Ti3TaC4 (Pm-3m) was studied in r2SCAN, where its transport spin polarisation P_t (negative for minority spin) equals 0.00 %, its smallest principal plasma frequency equals 5.22 eV, its ħω_p (largest principal component) equals 5.22 eV, its ρ_0λ equals 13.1 10⁻¹⁶ Ω m², its (ρλ)_min (best transport axis) equals 13.1 10⁻¹⁶ Ω m² and its (ρλ)_max (worst axis) equals 13.1 10⁻¹⁶ Ω m². Within r2SCAN, Ta4Ru (I4/m) is found to have a transport spin polarisation P_t (negative for minority spin) of 0.00 %, a smallest principal plasma frequency of 4.68 eV, a ħω_p (largest principal component) of 5.94 eV, a ρ_0λ of 11.2 10⁻¹⁶ Ω m², a (ρλ)_min (best transport axis) of 8.1 10⁻¹⁶ Ω m² and a (ρλ)_max (worst axis) of 13.9 10⁻¹⁶ Ω m². Within r2SCAN+rVV10, Rh4GaGe3 (R3) is found to have a transport spin polarisation P_t (negative for minority spin) of 0.00 %, an RMS Fermi velocity v_F,rms of 2.79 10⁵ m/s, a smallest principal plasma frequency of 2.98 eV, a ρ_0λ of 16.1 10⁻¹⁶ Ω m², a (ρλ)_min (best transport axis) of 15.7 10⁻¹⁶ Ω m² and a (ρλ)_max (worst axis) of 16.4 10⁻¹⁶ Ω m². Y2ZrN3 (P-3m1) was studied in r2SCAN, where its transport spin polarisation P_t (negative for minority spin) equals 0.00 %, its smallest principal plasma frequency equals 3.53 eV, its ħω_p (largest principal component) equals 5.20 eV, its ρ_0λ equals 18.2 10⁻¹⁶ Ω m², its (ρλ)_min (best transport axis) equals 15.1 10⁻¹⁶ Ω m² and its (ρλ)_max (worst axis) equals 30.2 10⁻¹⁶ Ω m². Within r2SCAN, MAX-phase Nb2GaC is found to have a transport spin polarisation P_t (negative for minority spin) of 0.00 %, a smallest principal plasma frequency of 2.83 eV, a ħω_p (largest principal component) of 5.17 eV, a ρ_0λ of 13.4 10⁻¹⁶ Ω m², a (ρλ)_min (best transport axis) of 10.8 10⁻¹⁶ Ω m² and a (ρλ)_max (worst axis) of 26.5 10⁻¹⁶ Ω m². Within r2SCAN, ScZr4Te8 (C2/m) is found to have a transport spin polarisation P_t (negative for minority spin) of 0.00 %, a smallest principal plasma frequency of 1.20 eV, a ħω_p (largest principal component) of 2.85 eV, a ρ_0λ of 36.5 10⁻¹⁶ Ω m², a (ρλ)_min (best transport axis) of 24.8 10⁻¹⁶ Ω m² and a (ρλ)_max (worst axis) of 109.4 10⁻¹⁶ Ω m². VWNi6 (Pmm2) was studied in r2SCAN, where its transport spin polarisation P_t (negative for minority spin) equals 0.00 %, its smallest principal plasma frequency equals 2.08 eV, its ħω_p (largest principal component) equals 3.91 eV, its ρ_0λ equals 14.7 10⁻¹⁶ Ω m², its (ρλ)_min (best transport axis) equals 9.0 10⁻¹⁶ Ω m² and its (ρλ)_max (worst axis) equals 27.8 10⁻¹⁶ Ω m². Cu5Au4Al (P-1) was studied in r2SCAN, where its transport spin polarisation P_t (negative for minority spin) equals 0.00 %, its smallest principal plasma frequency equals 6.85 eV, its ħω_p (largest principal component) equals 7.87 eV, its ρ_0λ equals 9.7 10⁻¹⁶ Ω m², its (ρλ)_min (best transport axis) equals 8.6 10⁻¹⁶ Ω m² and its (ρλ)_max (worst axis) equals 10.9 10⁻¹⁶ Ω m². Within r2SCAN+rVV10, NiAs-type NiTe (P6_3/mmc) is found to have a transport spin polarisation P_t (negative for minority spin) of 0.00 %, an RMS Fermi velocity v_F,rms of 5.48 10⁵ m/s, a smallest principal plasma frequency of 5.28 eV, a ρ_0λ of 9.1 10⁻¹⁶ Ω m², a (ρλ)_min (best transport axis) of 6.9 10⁻¹⁶ Ω m² and a (ρλ)_max (worst axis) of 10.8 10⁻¹⁶ Ω m². Within r2SCAN, MoPt (P4/mmm) is found to have a transport spin polarisation P_t (negative for minority spin) of 0.00 %, a smallest principal plasma frequency of 3.69 eV, a ħω_p (largest principal component) of 5.47 eV, a ρ_0λ of 14.5 10⁻¹⁶ Ω m², a (ρλ)_min (best transport axis) of 11.0 10⁻¹⁶ Ω m² and a (ρλ)_max (worst axis) of 17.2 10⁻¹⁶ Ω m². Within r2SCAN, Ti2SnN (P6_3/mmc) is found to have a transport spin polarisation P_t (negative for minority spin) of 0.00 %, a smallest principal plasma frequency of 3.36 eV, a ħω_p (largest principal component) of 5.71 eV, a ρ_0λ of 10.2 10⁻¹⁶ Ω m², a (ρλ)_min (best transport axis) of 7.9 10⁻¹⁶ Ω m² and a (ρλ)_max (worst axis) of 24.6 10⁻¹⁶ Ω m². Ni4Zn3Ge (I4/mmm) was studied in r2SCAN, where its transport spin polarisation P_t (negative for minority spin) equals 0.00 %, its smallest principal plasma frequency equals 5.30 eV, its ħω_p (largest principal component) equals 7.46 eV, its ρ_0λ equals 8.8 10⁻¹⁶ Ω m², its (ρλ)_min (best transport axis) equals 7.3 10⁻¹⁶ Ω m² and its (ρλ)_max (worst axis) equals 9.9 10⁻¹⁶ Ω m². Cu3Ag (P4/nmm) was studied in r2SCAN, where its transport spin polarisation P_t (negative for minority spin) equals 0.00 %, its smallest principal plasma frequency equals 8.38 eV, its ħω_p (largest principal component) equals 8.73 eV, its ρ_0λ equals 7.7 10⁻¹⁶ Ω m², its (ρλ)_min (best transport axis) equals 7.3 10⁻¹⁶ Ω m² and its (ρλ)_max (worst axis) equals 8.6 10⁻¹⁶ Ω m². Nb2Se (C2/m) was studied in r2SCAN, where its transport spin polarisation P_t (negative for minority spin) equals 0.00 %, its smallest principal plasma frequency equals 2.13 eV, its ħω_p (largest principal component) equals 2.74 eV, its ρ_0λ equals 26.2 10⁻¹⁶ Ω m², its (ρλ)_min (best transport axis) equals 21.9 10⁻¹⁶ Ω m² and its (ρλ)_max (worst axis) equals 31.2 10⁻¹⁶ Ω m². Ir3Au (R-3m) was studied in r2SCAN, where its transport spin polarisation P_t (negative for minority spin) equals 0.00 %, its smallest principal plasma frequency equals 6.08 eV, its ħω_p (largest principal component) equals 8.01 eV, its ρ_0λ equals 5.8 10⁻¹⁶ Ω m², its (ρλ)_min (best transport axis) equals 4.9 10⁻¹⁶ Ω m² and its (ρλ)_max (worst axis) equals 9.3 10⁻¹⁶ Ω m². Rh2TiGe (I4/mmm) was studied in r2SCAN, where its transport spin polarisation P_t (negative for minority spin) equals 0.00 %, its smallest principal plasma frequency equals 1.93 eV, its ħω_p (largest principal component) equals 4.28 eV, its ρ_0λ equals 28.4 10⁻¹⁶ Ω m², its (ρλ)_min (best transport axis) equals 15.0 10⁻¹⁶ Ω m² and its (ρλ)_max (worst axis) equals 51.3 10⁻¹⁶ Ω m².